Simulation summary

With PET-MAD-S 1.6 (machine-learned potential), we obtain for substitutional As on the Se site (site 3 of 3) in S1 Se3 Ta2 in P3m1 (1 in every 12 substituted) (remark: doubtful: it includes the strain energy of another functional's geometry) a substitution energy of 1.63 eV.
Calculations on Hf8C3N5 in P-1 with DFT-PBEsol yield a density of states within about 0.4 eV of the Fermi level of 0.271 states/eV per atom.
With DFT-PBEsol, we obtain for the (10-11) surface of LiFe6Ge4 in R-3m (8.4 Å film) (remark: not the ground state) a density of states at the Fermi level of 0.869 states/eV per atom, a spin polarisation near the Fermi level of -49.61 % and a largest spin moment on one atom of 1.880 μB.
With DFT-PBE, we obtain for I2 N2 Na1 Sc1 in P4/mbm a density of states within about 0.4 eV of the Fermi level of 0.370 states/eV per atom.
With PET-OMat-S (machine-learned potential), we obtain for titanium iridium nickel germanide (Ti2IrNiGe2) in Pmn2_1 a bulk modulus of 168 GPa.
With HSE06@PBE, we obtain for the (11-20) surface of PbSb2O6-type CaSb2O6 in P-31m (7.9 Å film) an ionization potential of 8.52 eV.
With SevenNet-0 (machine-learned potential), we obtain for Al2 As1 In1 P2 in P3m1 a bulk modulus of 70 GPa.
With revPBE+D3(BJ), we obtain for a (11-20)-oriented surface of Al1 Ga1 P1 Sb1 in R3m (film 8.2 angstroms in thickness) an electron affinity of 4.03 eV.
With DFT-PBEsol, we obtain for a (100)-oriented surface of B2 C1 La1 Rh2 in I4/mmm (film 5.8 angstroms in thickness) a density of states within about 0.2 eV of the Fermi level of 0.404 states/eV per atom.
Calculations on In2GaAsSb2 in P3m1 with PET-MAD-S 1.6 (machine-learned potential) yield a bulk modulus of 48 GPa.
With DFT (LDA), we obtain for the (001) surface of Ta2NbGe3Si3 in C2 (13.4 Å film) a work function of 4.58 eV.
With WC, we obtain for a (11-20)-oriented surface of intermetallic TiRh in P-6m2 (film 5.7 angstroms in thickness) a density of states within about 0.2 eV of the Fermi level of 1.048 states/eV per atom.
With DFT (LDA), we obtain for a (010)-oriented surface of intermetallic HfZrIn2 in P2_1/m (film 6.1 angstroms in thickness) a density of states within about 0.2 eV of the Fermi level of 0.984 states/eV per atom.
With DFT-PBEsol, we obtain for a (010)-oriented surface of barium copper oxide (Ba2CuO3) in Immm (film 8.2 angstroms in thickness) a mean distance to the nearest neighbour of 2.138 Å, a distance between the film's outermost nuclei of 6.545 Å and a shortest distance between two atoms of 1.865 Å.
With DFT-PBEsol, we obtain for a (100)-oriented surface of gold thallium selenide (AuTlSe2) in I-4m2 (film 3.7 angstroms in thickness) (remark: doubtful: the cells may differ in a second way, such as a distortion that only some of them made, so their differences needn't come from the stated change) a work function of 5.44 eV.
Calculations on gallium aluminum indium antimonide (GaAl2In2Sb5) in Cm with DFT (r2SCAN) yield a formation energy of -0.24 eV/atom.
Calculations on a freestanding sheet of S1 Se1 Si1 in P3m1 (1 monolayer) with r2SCAN+rVV10 (remark: doubtful) yield an electron affinity of 5.23 eV.
With DFT-PBEsol, we obtain for a (110)-oriented surface of chalcopyrite AGS (film 6.0 angstroms in thickness) a surface energy of 0.44 J/m2.
With SevenNet-l3i5+D3(BJ) (machine-learned potential), we obtain for a neutral Se-on-Te antisite (site 5 of 5) in Sb6Se4Te5 in P1 (30-atom cell, from the pure elements) a formation energy of -0.38 eV.
Calculations on a (100)-oriented surface of γ-phosphorus(V) nitride (film 3.9 angstroms in thickness) with hybrid DFT (HSE06) yield an ionization potential of 5.22 eV.
Calculations on a (10-10)-oriented surface of Pb3 Se1 Te2 in P-3m1 (film 7.8 angstroms in thickness) with DFT (LDA) yield an ionization potential of 4.91 eV.
Calculations on the (001) surface of rock-salt LaAs in Fm-3m (9.3 Å film) with PBE+SOC yield a theoretical band gap of 0.15 eV.
With DFT-PBE, we obtain for a (010)-oriented surface of intermetallic NbW3 in Cmmm (film 6.7 angstroms in thickness) a work function of 4.77 eV.
With DFT-PBEsol, we obtain for PdPtGeSi in Pm (remark: doubtful: it includes the strain energy of another functional's geometry) an energy of mixing from Pt2GeSi and Pd2GeSi in the Pmc21 structure of -10.62 meV/atom.